Calculated properties

compound  case  functional  remark  binding energy Eb of the zinc 2p3/2 level with respect to the vacuum level of the surface without adsorbates (calibrated to one measured line) [eV]
bare amorphous InGaZnO4 substrate  surface Zn atom (bonded to 3 O, and to O of the adsorbate; 1.7 Å below the adsorbate-free surface's top heavy atom) beside intact adsorbed HCOOH, coverage 0.86 per nm²  HSE06 ΔSCF on r²SCAN+rVV10 geometries  its lab check passed, but had no case like this; one small patch, and a learned potential made the glass; its calibration, in a metal, may not carry over; at best metastable, as a reacted form is lower  1027.76